gaseous HfCl3(OEt), name: trichloro(ethoxo)hafnium | G0W0@ωB97X-D3(BJ)//ωB97X-D3(BJ) (remark: not checked against measurements) | ionisation energy of occupied level 7, counted from the highest, degenerate levels grouped 13.6 eV | ionisation energy of occupied level 8, counted from the highest, degenerate levels grouped 14.1 eV | ionisation energy of occupied level 9, counted from the highest, degenerate levels grouped 14.3 eV | ionisation energy of occupied level 10, counted from the highest, degenerate levels grouped 15.3 eV | ionisation energy of occupied level 11, counted from the highest, degenerate levels grouped 16.8 eV | ionisation energy of occupied level 12, counted from the highest, degenerate levels grouped 17.0 eV
gaseous PtMe(cod), name: (1,5-cyclooctadiene)(methyl)platinum | G0W0@ωB97X-D3(BJ)//ωB97X-D3(BJ) (remark: not checked against measurements) | ionisation energy of occupied level 7, counted from the highest, degenerate levels grouped 9.1 eV | ionisation energy of occupied level 8, counted from the highest, degenerate levels grouped 10.5 eV | ionisation energy of occupied level 9, counted from the highest, degenerate levels grouped 11.1 eV | ionisation energy of occupied level 10, counted from the highest, degenerate levels grouped 11.3 eV | ionisation energy of occupied level 11, counted from the highest, degenerate levels grouped 11.8 eV | ionisation energy of occupied level 12, counted from the highest, degenerate levels grouped 12.7 eV
gaseous SiMe(OEt)3, name: triethoxy(methyl)silane | G0W0@ωB97X-D3(BJ)//ωB97X-D3(BJ) | ionisation energy of occupied level 7, counted from the highest, degenerate levels grouped 13.6 eV | ionisation energy of occupied level 8, counted from the highest, degenerate levels grouped 13.8 eV | ionisation energy of occupied level 9, counted from the highest, degenerate levels grouped 14.2 eV | ionisation energy of occupied level 10, counted from the highest, degenerate levels grouped 14.3 eV | ionisation energy of occupied level 11, counted from the highest, degenerate levels grouped 14.7 eV | ionisation energy of occupied level 12, counted from the highest, degenerate levels grouped 15.8 eV
gaseous Ir(PF3), name: (trifluorophosphine)iridium | G0W0@ωB97X-D3(BJ)//ωB97X-D3(BJ) (remark: not checked against measurements) | ionisation energy of occupied level 7, counted from the highest, degenerate levels grouped 14.1 eV | ionisation energy of occupied level 8, counted from the highest, degenerate levels grouped 15.6 eV | ionisation energy of occupied level 9, counted from the highest, degenerate levels grouped 16.0 eV | ionisation energy of occupied level 10, counted from the highest, degenerate levels grouped 17.2 eV | ionisation energy of occupied level 11, counted from the highest, degenerate levels grouped 18.5 eV | ionisation energy of occupied level 12, counted from the highest, degenerate levels grouped 19.2 eV
gaseous RuH2(CO)4, name: tetracarbonyldihydridoruthenium | G0W0@ωB97X-D3(BJ)//ωB97X-D3(BJ) (remark: not checked against measurements) | ionisation energy of occupied level 7, counted from the highest, degenerate levels grouped 16.3 eV | ionisation energy of occupied level 8, counted from the highest, degenerate levels grouped 16.6 eV | ionisation energy of occupied level 9, counted from the highest, degenerate levels grouped 16.9 eV | ionisation energy of occupied level 10, counted from the highest, degenerate levels grouped 19.4 eV | ionisation energy of occupied level 11, counted from the highest, degenerate levels grouped 19.7 eV | ionisation energy of occupied level 12, counted from the highest, degenerate levels grouped 35.4 eV
gaseous CrOF, name: fluorooxochromium | G0W0@ωB97X-D3(BJ)//ωB97X-D3(BJ) (remark: not checked against measurements) | ionisation energy of occupied level 7, counted from the highest, degenerate levels grouped 13.4 eV | ionisation energy of occupied level 8, counted from the highest, degenerate levels grouped 13.4 eV | ionisation energy of occupied level 9, counted from the highest, degenerate levels grouped 14.7 eV | ionisation energy of occupied level 10, counted from the highest, degenerate levels grouped 14.9 eV | ionisation energy of occupied level 11, counted from the highest, degenerate levels grouped 15.5 eV | ionisation energy of occupied level 12, counted from the highest, degenerate levels grouped 15.9 eV
gaseous SiMe3F, name: fluorotrimethylsilane | G0W0@ωB97X-D3(BJ)//ωB97X-D3(BJ) | ionisation energy of occupied level 7, counted from the highest, degenerate levels grouped 17.7 eV
gaseous SiMeI3, name: triiodo(methyl)silane | G0W0@ωB97X-D3(BJ)//ωB97X-D3(BJ) | ionisation energy of occupied level 7, counted from the highest, degenerate levels grouped 15.1 eV | ionisation energy of occupied level 8, counted from the highest, degenerate levels grouped 16.2 eV
gaseous AsMe2(SiMe3), name: dimethyl(trimethylsilyl)arsine | G0W0@ωB97X-D3(BJ)//ωB97X-D3(BJ) | ionisation energy of occupied level 7, counted from the highest, degenerate levels grouped 14.0 eV | ionisation energy of occupied level 8, counted from the highest, degenerate levels grouped 14.5 eV | ionisation energy of occupied level 9, counted from the highest, degenerate levels grouped 14.8 eV | ionisation energy of occupied level 10, counted from the highest, degenerate levels grouped 15.3 eV | ionisation energy of occupied level 11, counted from the highest, degenerate levels grouped 17.9 eV
gaseous Al(acac)2, name: bis(acetylacetonato)aluminium | G0W0@ωB97X-D3(BJ)//ωB97X-D3(BJ) (remark: not checked against measurements) | ionisation energy of occupied level 7, counted from the highest, degenerate levels grouped 11.2 eV | ionisation energy of occupied level 8, counted from the highest, degenerate levels grouped 11.4 eV | ionisation energy of occupied level 9, counted from the highest, degenerate levels grouped 11.8 eV | ionisation energy of occupied level 10, counted from the highest, degenerate levels grouped 12.0 eV | ionisation energy of occupied level 11, counted from the highest, degenerate levels grouped 12.4 eV | ionisation energy of occupied level 12, counted from the highest, degenerate levels grouped 12.7 eV
gaseous HfCl3(OSiMe3), name: trichloro(trimethylsiloxo)hafnium | G0W0@ωB97X-D3(BJ)//ωB97X-D3(BJ) (remark: not checked against measurements) | ionisation energy of occupied level 7, counted from the highest, degenerate levels grouped 13.6 eV | ionisation energy of occupied level 8, counted from the highest, degenerate levels grouped 13.8 eV | ionisation energy of occupied level 9, counted from the highest, degenerate levels grouped 14.0 eV | ionisation energy of occupied level 10, counted from the highest, degenerate levels grouped 14.4 eV | ionisation energy of occupied level 11, counted from the highest, degenerate levels grouped 14.8 eV | ionisation energy of occupied level 12, counted from the highest, degenerate levels grouped 15.1 eV
gaseous W(NO), name: nitrosyltungsten | G0W0@ωB97X-D3(BJ)//ωB97X-D3(BJ) (remark: not checked against measurements; a ground state's spin is unsure; spin-contaminated) | ionisation energy of occupied level 7, counted from the highest, degenerate levels grouped 15.3 eV | ionisation energy of occupied level 8, counted from the highest, degenerate levels grouped 15.8 eV | ionisation energy of occupied level 9, counted from the highest, degenerate levels grouped 20.4 eV | ionisation energy of occupied level 10, counted from the highest, degenerate levels grouped 21.4 eV | ionisation energy of occupied level 11, counted from the highest, degenerate levels grouped 33.5 eV
gaseous OsF3, name: osmium trifluoride | G0W0@ωB97X-D3(BJ)//ωB97X-D3(BJ) (remark: not checked against measurements) | ionisation energy of occupied level 7, counted from the highest, degenerate levels grouped 15.3 eV | ionisation energy of occupied level 8, counted from the highest, degenerate levels grouped 15.4 eV | ionisation energy of occupied level 9, counted from the highest, degenerate levels grouped 15.8 eV | ionisation energy of occupied level 10, counted from the highest, degenerate levels grouped 16.0 eV | ionisation energy of occupied level 11, counted from the highest, degenerate levels grouped 16.2 eV | ionisation energy of occupied level 12, counted from the highest, degenerate levels grouped 16.4 eV
gaseous Zn(OH), name: hydroxozinc | G0W0@ωB97X-D3(BJ)//ωB97X-D3(BJ) (remark: not checked against measurements) | ionisation energy of occupied level 7, counted from the highest, degenerate levels grouped 17.8 eV | ionisation energy of occupied level 8, counted from the highest, degenerate levels grouped 29.3 eV
gaseous NiI2, name: nickel diiodide | G0W0@ωB97X-D3(BJ)//ωB97X-D3(BJ) (remark: not checked against measurements) | ionisation energy of occupied level 7, counted from the highest, degenerate levels grouped 11.8 eV | ionisation energy of occupied level 8, counted from the highest, degenerate levels grouped 12.8 eV | ionisation energy of occupied level 9, counted from the highest, degenerate levels grouped 13.7 eV | ionisation energy of occupied level 10, counted from the highest, degenerate levels grouped 14.1 eV | ionisation energy of occupied level 11, counted from the highest, degenerate levels grouped 14.7 eV | ionisation energy of occupied level 12, counted from the highest, degenerate levels grouped 15.1 eV
gaseous InMe(OH), name: hydroxo(methyl)indium | G0W0@ωB97X-D3(BJ)//ωB97X-D3(BJ) (remark: not checked against measurements) | ionisation energy of occupied level 7, counted from the highest, degenerate levels grouped 14.2 eV | ionisation energy of occupied level 8, counted from the highest, degenerate levels grouped 15.3 eV | ionisation energy of occupied level 9, counted from the highest, degenerate levels grouped 21.9 eV | ionisation energy of occupied level 10, counted from the highest, degenerate levels grouped 24.3 eV | ionisation energy of occupied level 11, counted from the highest, degenerate levels grouped 24.5 eV | ionisation energy of occupied level 12, counted from the highest, degenerate levels grouped 24.6 eV
gaseous MoO2(NH2)2, name: diamidodioxomolybdenum | G0W0@ωB97X-D3(BJ)//ωB97X-D3(BJ) (remark: not checked against measurements) | ionisation energy of occupied level 7, counted from the highest, degenerate levels grouped 13.7 eV | ionisation energy of occupied level 8, counted from the highest, degenerate levels grouped 13.7 eV | ionisation energy of occupied level 9, counted from the highest, degenerate levels grouped 14.9 eV | ionisation energy of occupied level 10, counted from the highest, degenerate levels grouped 17.3 eV | ionisation energy of occupied level 11, counted from the highest, degenerate levels grouped 26.7 eV | ionisation energy of occupied level 12, counted from the highest, degenerate levels grouped 27.8 eV
gaseous MnI(CO)3, name: tricarbonyliodomanganese | G0W0@ωB97X-D3(BJ)//ωB97X-D3(BJ) (remark: not checked against measurements; a ground state's spin is unsure) | ionisation energy of occupied level 7, counted from the highest, degenerate levels grouped 16.7 eV | ionisation energy of occupied level 8, counted from the highest, degenerate levels grouped 17.2 eV | ionisation energy of occupied level 9, counted from the highest, degenerate levels grouped 19.4 eV | ionisation energy of occupied level 10, counted from the highest, degenerate levels grouped 19.9 eV | ionisation energy of occupied level 11, counted from the highest, degenerate levels grouped 20.6 eV | ionisation energy of occupied level 12, counted from the highest, degenerate levels grouped 35.4 eV
gaseous SiH2(NH2), name: amidodihydridosilicon | G0W0@ωB97X-D3(BJ)//ωB97X-D3(BJ) (remark: not checked against measurements) | ionisation energy of occupied level 7, counted from the highest, degenerate levels grouped 14.1 eV | ionisation energy of occupied level 8, counted from the highest, degenerate levels grouped 17.2 eV | ionisation energy of occupied level 9, counted from the highest, degenerate levels grouped 17.6 eV | ionisation energy of occupied level 10, counted from the highest, degenerate levels grouped 18.0 eV | ionisation energy of occupied level 11, counted from the highest, degenerate levels grouped 27.1 eV
gaseous TiF2(NH2), name: amidodifluorotitanium | G0W0@ωB97X-D3(BJ)//ωB97X-D3(BJ) (remark: not checked against measurements) | ionisation energy of occupied level 7, counted from the highest, degenerate levels grouped 15.6 eV | ionisation energy of occupied level 8, counted from the highest, degenerate levels grouped 16.9 eV | ionisation energy of occupied level 9, counted from the highest, degenerate levels grouped 26.5 eV | ionisation energy of occupied level 10, counted from the highest, degenerate levels grouped 35.4 eV
gaseous FeH2(CO)4, name: tetracarbonyldihydridoiron | G0W0@ωB97X-D3(BJ)//ωB97X-D3(BJ) (remark: not checked against measurements) | ionisation energy of occupied level 7, counted from the highest, degenerate levels grouped 16.6 eV | ionisation energy of occupied level 8, counted from the highest, degenerate levels grouped 17.4 eV | ionisation energy of occupied level 9, counted from the highest, degenerate levels grouped 19.3 eV | ionisation energy of occupied level 10, counted from the highest, degenerate levels grouped 20.0 eV | ionisation energy of occupied level 11, counted from the highest, degenerate levels grouped 35.3 eV
gaseous Ta(NtBu)(NH2)3, name: triamido(tert-butylimido)tantalum | G0W0@ωB97X-D3(BJ)//ωB97X-D3(BJ) (remark: not checked against measurements) | ionisation energy of occupied level 7, counted from the highest, degenerate levels grouped 13.0 eV | ionisation energy of occupied level 8, counted from the highest, degenerate levels grouped 13.6 eV | ionisation energy of occupied level 9, counted from the highest, degenerate levels grouped 13.6 eV | ionisation energy of occupied level 10, counted from the highest, degenerate levels grouped 14.9 eV | ionisation energy of occupied level 11, counted from the highest, degenerate levels grouped 15.0 eV | ionisation energy of occupied level 12, counted from the highest, degenerate levels grouped 16.0 eV
gaseous SI2, name: sulfur diiodide | G0W0@ωB97X-D3(BJ)//ωB97X-D3(BJ) | ionisation energy of occupied level 7, counted from the highest, degenerate levels grouped 19.7 eV
gaseous SiH(OEt)2, name: diethoxohydridosilicon | G0W0@ωB97X-D3(BJ)//ωB97X-D3(BJ) (remark: not checked against measurements) | ionisation energy of occupied level 7, counted from the highest, degenerate levels grouped 12.1 eV | ionisation energy of occupied level 8, counted from the highest, degenerate levels grouped 13.0 eV | ionisation energy of occupied level 9, counted from the highest, degenerate levels grouped 13.4 eV | ionisation energy of occupied level 10, counted from the highest, degenerate levels grouped 13.7 eV | ionisation energy of occupied level 11, counted from the highest, degenerate levels grouped 14.3 eV | ionisation energy of occupied level 12, counted from the highest, degenerate levels grouped 14.4 eV
gaseous Nb(O)H(OiPr)2, name: hydridodiisopropoxooxoniobium | G0W0@ωB97X-D3(BJ)//ωB97X-D3(BJ) (remark: not checked against measurements) | ionisation energy of occupied level 7, counted from the highest, degenerate levels grouped 12.5 eV | ionisation energy of occupied level 8, counted from the highest, degenerate levels grouped 13.1 eV | ionisation energy of occupied level 9, counted from the highest, degenerate levels grouped 13.3 eV | ionisation energy of occupied level 10, counted from the highest, degenerate levels grouped 13.3 eV | ionisation energy of occupied level 11, counted from the highest, degenerate levels grouped 14.0 eV | ionisation energy of occupied level 12, counted from the highest, degenerate levels grouped 14.1 eV
gaseous AlCl(NEt2), name: chloro(diethylamido)aluminium | G0W0@ωB97X-D3(BJ)//ωB97X-D3(BJ) (remark: not checked against measurements) | ionisation energy of occupied level 7, counted from the highest, degenerate levels grouped 12.4 eV | ionisation energy of occupied level 8, counted from the highest, degenerate levels grouped 12.8 eV | ionisation energy of occupied level 9, counted from the highest, degenerate levels grouped 13.3 eV | ionisation energy of occupied level 10, counted from the highest, degenerate levels grouped 13.7 eV | ionisation energy of occupied level 11, counted from the highest, degenerate levels grouped 14.1 eV | ionisation energy of occupied level 12, counted from the highest, degenerate levels grouped 14.6 eV
gaseous Si(vinyl)F, name: fluoro(vinyl)silicon | G0W0@ωB97X-D3(BJ)//ωB97X-D3(BJ) | ionisation energy of occupied level 7, counted from the highest, degenerate levels grouped 16.6 eV | ionisation energy of occupied level 8, counted from the highest, degenerate levels grouped 18.0 eV | ionisation energy of occupied level 9, counted from the highest, degenerate levels grouped 19.7 eV
gaseous SbS2, name: antimony disulfide | G0W0@ωB97X-D3(BJ)//ωB97X-D3(BJ) (remark: not checked against measurements) | ionisation energy of occupied level 7, counted from the highest, degenerate levels grouped 12.6 eV | ionisation energy of occupied level 8, counted from the highest, degenerate levels grouped 16.0 eV | ionisation energy of occupied level 9, counted from the highest, degenerate levels grouped 16.5 eV | ionisation energy of occupied level 10, counted from the highest, degenerate levels grouped 20.9 eV | ionisation energy of occupied level 11, counted from the highest, degenerate levels grouped 21.5 eV | ionisation energy of occupied level 12, counted from the highest, degenerate levels grouped 22.5 eV
gaseous Ta(SiMe3)F4, name: tetrafluoro(trimethylsilyl)tantalum | G0W0@ωB97X-D3(BJ)//ωB97X-D3(BJ) (remark: not checked against measurements) | ionisation energy of occupied level 7, counted from the highest, degenerate levels grouped 14.7 eV | ionisation energy of occupied level 8, counted from the highest, degenerate levels grouped 14.8 eV | ionisation energy of occupied level 9, counted from the highest, degenerate levels grouped 14.9 eV | ionisation energy of occupied level 10, counted from the highest, degenerate levels grouped 15.0 eV | ionisation energy of occupied level 11, counted from the highest, degenerate levels grouped 15.2 eV | ionisation energy of occupied level 12, counted from the highest, degenerate levels grouped 15.2 eV
gaseous LaEt2(OH), name: diethyl(hydroxo)lanthanum | G0W0@ωB97X-D3(BJ)//ωB97X-D3(BJ) (remark: not checked against measurements) | ionisation energy of occupied level 7, counted from the highest, degenerate levels grouped 14.7 eV | ionisation energy of occupied level 8, counted from the highest, degenerate levels grouped 15.0 eV | ionisation energy of occupied level 9, counted from the highest, degenerate levels grouped 15.2 eV | ionisation energy of occupied level 10, counted from the highest, degenerate levels grouped 19.3 eV | ionisation energy of occupied level 11, counted from the highest, degenerate levels grouped 23.2 eV | ionisation energy of occupied level 12, counted from the highest, degenerate levels grouped 24.7 eV
gaseous As(NH2)3, name: triaminoarsine | G0W0@ωB97X-D3(BJ)//ωB97X-D3(BJ) | ionisation energy of occupied level 7, counted from the highest, degenerate levels grouped 16.2 eV | ionisation energy of occupied level 8, counted from the highest, degenerate levels grouped 16.7 eV | ionisation energy of occupied level 9, counted from the highest, degenerate levels grouped 19.2 eV
gaseous CrCpF, name: (cyclopentadienyl)fluorochromium | G0W0@ωB97X-D3(BJ)//ωB97X-D3(BJ) (remark: not checked against measurements) | ionisation energy of occupied level 7, counted from the highest, degenerate levels grouped 12.8 eV | ionisation energy of occupied level 8, counted from the highest, degenerate levels grouped 13.1 eV | ionisation energy of occupied level 9, counted from the highest, degenerate levels grouped 13.4 eV | ionisation energy of occupied level 10, counted from the highest, degenerate levels grouped 13.6 eV | ionisation energy of occupied level 11, counted from the highest, degenerate levels grouped 13.9 eV | ionisation energy of occupied level 12, counted from the highest, degenerate levels grouped 14.2 eV